At the transition-state theory on HSE06-D3(BJ)//r2SCAN+rVV10 level, the reaction O-H* + Hf(NMe2)4 → O-Hf(NMe2)3* + HNMe2 (Hf(NMe2)4 = tetrakis(dimethylamido)hafnium) at a full inhibitor layer of bis(dimethylamino)dimethylsilane (bound by SiMe2(NMe2)2 + H* → SiC4H12N* + C2H7N; 0.7 per nm²) on amorphous SiO2 with a methylated surface, used as a model of SiOCH, having 2.8 Si-CH3 and 1.4 OH per square nanometer (lateral cell area 1.45 nm², under 10 Pa of gas) (remark: not checked against measurements; from a constrained structure, not a true saddle; one patch of a glass that a learned potential made; the slab may have a lower form; the top may be a constrained point on the way into the layer; with estimated vibrations) shows a base-10 logarithm of the per-site net rate in s⁻¹ at 150 °C, assuming no competing reactions of -2.1, a base-10 logarithm of the per-site net rate in s⁻¹ at 250 °C, assuming no competing reactions of -2.8 and a base-10 logarithm of the per-site net rate in s⁻¹ at 350 °C, assuming no competing reactions of -3.2. At the r2SCAN level, a Zn atom (bonded to 5 O; 3.39 Å from the defect) at an O vacancy (charge +2; the missing O was bonded to 2 In, 1 Ga and 1 Zn; nearest metals Ga at 2.2 Å, Zn at 2.4 Å, In at 2.4 Å, In at 3.0 Å and Zn at 3.4 Å) in a-InGaZnO4 (remark: such values missed their lab check; a learned potential made the glass) shows a zinc-67 quadrupolar coupling C_Q of 15.0 MHz and an EFG tensor asymmetry of 0.78.